DFT (PBEsol) gives Fe23RuSi4 (space group R3m) a density of states within about 0.4 eV of the Fermi level of 0.915 states/eV per atom, a spin polarisation near the Fermi level of 24.27 % and a largest spin moment on one atom of 2.412 μB.